First-principles data

Q: What does RPBE on rescaled r2SCAN geometries give for an isolated [100] nanowire with a diameter of 1.06 nm, made of niobium in Im-3m (16 atoms per repeat, 300 K, current along the wire) (remark: not checked against measurements; the k-mesh may miscount a channel; run without spin, though it may be magnetic)?
A: The ballistic conductance Gb with EF shifted by -0.2 eV is 11.0 G₀, the ballistic conductance Gb with EF shifted by -0.1 eV is 10.1 G₀, the ballistic conductance Gb with EF shifted by +0.1 eV is 13.2 G₀ and the ballistic conductance Gb with EF shifted by +0.2 eV is 17.5 G₀.

Q: What does DFT-r2SCAN give for a free-standing 0.81 nm diameter [111] nanowire of IrAl in Pm-3m (20 atoms per repeat, as Al10Ir10, 300 K, current along the wire) (remark: not checked against measurements; very sensitive to the Fermi level)?
A: The ballistic conductance Gb with EF shifted by -0.2 eV is 4.03 G₀, the ballistic conductance Gb with EF shifted by -0.1 eV is 4.24 G₀, the ballistic conductance Gb with EF shifted by +0.1 eV is 3.54 G₀ and the ballistic conductance Gb with EF shifted by +0.2 eV is 1.77 G₀.

Q: What does RPBE on rescaled r2SCAN geometries give for an isolated [110] nanowire with a diameter of 0.55 nm, made of cobalt monosilicide in P213 (14 atoms per repeat, as Co7Si7, 300 K, current along the wire) (remark: not checked against measurements; partly reconstructed from the ideal cut)?
A: The G_ball is 1.24 G₀, the conductance per unit cross-section in the ballistic limit is 0.392 ×10¹⁵ S/m², the area-normalized ballistic conductance relative to bulk is 5.19, the σ/σ_bulk (same constant τ) is 5.47 and the percentage of ballistic conductance carried by majority-spin electrons is 54 %.

Task: estimate the PBEsol on rescaled r2SCAN geometries result for an isolated [100] nanowire with a diameter of 0.46 nm, made of nickel monoaluminide in Pm-3m (4 atoms per repeat, as Al2Ni2, 300 K, current along the wire) (remark: not checked against measurements; the relaxation wasn't fully converged; its moments gain little, and may vanish with more k-points).
Answer: G_ball 4.32 G₀, conductance per unit cross-section in the ballistic limit 2.04 ×10¹⁵ S/m², area-normalized ballistic conductance relative to bulk 2.05, σ/σ_bulk (same constant τ) 1.41 and percentage of ballistic conductance carried by majority-spin electrons 57 %

Task: estimate the DFT-r2SCAN result for an isolated [111] nanowire with a diameter of 0.45 nm, made of rhodium silicide in P213 (10 atoms per repeat, as Rh5Si5, 300 K, current along the wire) (remark: not checked against measurements; partly reconstructed from the ideal cut; very sensitive to the Fermi level).
Answer: G_ball 1.11 G₀, conductance per unit cross-section in the ballistic limit 0.545 ×10¹⁵ S/m², area-normalized ballistic conductance relative to bulk 5.45 and σ/σ_bulk (same constant τ) 7.28

Task: estimate the RPBE on rescaled r2SCAN geometries result for a free-standing 0.47 nm diameter [111] nanowire of W in Im-3m (3 atoms per repeat, 300 K, current along the wire) (remark: not checked against measurements; functionals differ widely on its moments; a lower magnetic state may have been missed).
Answer: ballistic conductance Gb with EF shifted by -0.2 eV 4.16 G₀, ballistic conductance Gb with EF shifted by -0.1 eV 6.06 G₀, ballistic conductance Gb with EF shifted by +0.1 eV 6.99 G₀ and ballistic conductance Gb with EF shifted by +0.2 eV 6.86 G₀

Task: estimate the PBEsol + non-self-consistent spin-orbit coupling on rescaled r2SCAN geometries result for a free-standing 0.86 nm diameter [111] nanowire of Mo in Im-3m (10 atoms per repeat, 300 K, current along the wire) (remark: not checked against measurements; functionals differ widely on its moments; the k-mesh may miscount a channel).
Answer: ballistic conductance Gb with EF shifted by -0.2 eV 9.00 G₀, ballistic conductance Gb with EF shifted by -0.1 eV 9.59 G₀, ballistic conductance Gb with EF shifted by +0.1 eV 11.7 G₀ and ballistic conductance Gb with EF shifted by +0.2 eV 13.8 G₀

Q: What does PBEsol on rescaled r2SCAN geometries give for an isolated [110] nanowire with a diameter of 0.41 nm, made of tantalum phosphide in I41md (4 atoms per repeat, as Ta2P2, 300 K, current along the wire) (remark: not checked against measurements)?
A: The G_ball is 2.03 G₀, the conductance per unit cross-section in the ballistic limit is 1.19 ×10¹⁵ S/m², the area-normalized ballistic conductance relative to bulk is 21.9, the σ/σ_bulk (same constant τ) is 26.8 and the fraction of the ballistic conductance carried by the more conductive spin channel is 50 %.

Task: estimate the PBEsol on rescaled r2SCAN geometries result for a free-standing 0.6 nm diameter [100] nanowire of CoSi2 in Fm-3m (12 atoms per repeat, as Co4Si8, 300 K, current along the wire) (remark: not checked against measurements; partly reconstructed from the ideal cut).
Answer: G_ball 1.29 G₀, conductance per unit cross-section in the ballistic limit 0.353 ×10¹⁵ S/m², area-normalized ballistic conductance relative to bulk 0.438, σ/σ_bulk (same constant τ) 0.104 and percentage of ballistic conductance carried by majority-spin electrons 45 %

Q: What does PBEsol + non-self-consistent spin-orbit coupling on rescaled r2SCAN geometries give for an isolated [100] nanowire with a diameter of 0.95 nm, made of rhodium aluminide in Pm-3m (16 atoms per repeat, as Al8Rh8, 300 K, current along the wire) (remark: not checked against measurements)?
A: The ballistic conductance Gb with EF shifted by -0.2 eV is 8.84 G₀, the ballistic conductance Gb with EF shifted by -0.1 eV is 8.27 G₀, the ballistic conductance Gb with EF shifted by +0.1 eV is 6.41 G₀ and the ballistic conductance Gb with EF shifted by +0.2 eV is 5.26 G₀.

Q: What does RPBE on rescaled r2SCAN geometries give for a free-standing 0.49 nm diameter [110] nanowire of RuAl in Pm-3m (6 atoms per repeat, as Al3Ru3, 300 K, current along the wire) (remark: not checked against measurements; partly reconstructed from the ideal cut; functionals differ widely on its moments; its moments gain little, and may vanish with more k-points; another spin state competes)?
A: The G_ball is 1.15 G₀, the conductance per unit cross-section in the ballistic limit is 0.461 ×10¹⁵ S/m², the area-normalized ballistic conductance relative to bulk is 0.348, the σ/σ_bulk (same constant τ) is 0.203 and the percentage of ballistic conductance carried by majority-spin electrons is 55 %.

Task: estimate the PBEsol + non-self-consistent spin-orbit coupling on rescaled r2SCAN geometries result for an isolated [2-1-10] nanowire with a diameter of 0.94 nm, made of ruthenium in P63/mmc (14 atoms per repeat, 300 K, current along the wire) (remark: not checked against measurements; functionals differ widely on its moments; its moments gain little, and may vanish with more k-points).
Answer: G_ball 15.2 G₀, conductance per unit cross-section in the ballistic limit 1.70 ×10¹⁵ S/m², area-normalized ballistic conductance relative to bulk 1.17 and σ/σ_bulk (same constant τ) 0.658

Q: What does RPBE on rescaled r2SCAN geometries give for an isolated [001] nanowire with a diameter of 0.77 nm, made of molybdenum disilicide in I4/mmm (27 atoms per repeat, as Mo9Si18, 300 K, current along the wire) (remark: not checked against measurements)?
A: The G_ball is 5.91 G₀, the conductance per unit cross-section in the ballistic limit is 0.975 ×10¹⁵ S/m², the area-normalized ballistic conductance relative to bulk is 7.47 and the σ/σ_bulk (same constant τ) is 5.29.

Q: What does r2SCAN on rescaled PBEsol geometries give for an isolated [10-10] nanowire with a diameter of 0.56 nm, made of cobalt in P63/mmc (10 atoms per repeat, 300 K, current along the wire) (remark: not checked against measurements; a lower magnetic state may have been missed)?
A: The G_ball is 4.30 G₀, the conductance per unit cross-section in the ballistic limit is 1.35 ×10¹⁵ S/m², the area-normalized ballistic conductance relative to bulk is 1.31, the σ/σ_bulk (same constant τ) is 1.30 and the percentage of ballistic conductance carried by majority-spin electrons is 54 %.

Q: What does PBEsol on rescaled r2SCAN geometries give for an isolated [0001] nanowire with a diameter of 1.56 nm, made of molybdenum phosphide in P-6m2 (42 atoms per repeat, as Mo21P21, 300 K, current along the wire) (remark: not checked against measurements; functionals differ widely on its moments; its moments gain little, and may vanish with more k-points; the k-mesh may miscount a channel)?
A: The G_ball is 14.6 G₀, the conductance per unit cross-section in the ballistic limit is 0.601 ×10¹⁵ S/m², the area-normalized ballistic conductance relative to bulk is 0.792 and the σ/σ_bulk (same constant τ) is 0.320.

Task: estimate the DFT-r2SCAN result for an isolated [100] nanowire with a diameter of 1.32 nm, made of tantalum in Im-3m (25 atoms per repeat, 300 K, current along the wire) (remark: not checked against measurements; magnetic here, unlike the bulk, perhaps spuriously; functionals differ widely on its moments).
Answer: G_ball 22.6 G₀, conductance per unit cross-section in the ballistic limit 1.28 ×10¹⁵ S/m², area-normalized ballistic conductance relative to bulk 0.728, σ/σ_bulk (same constant τ) 0.582 and percentage of ballistic conductance carried by majority-spin electrons 53 %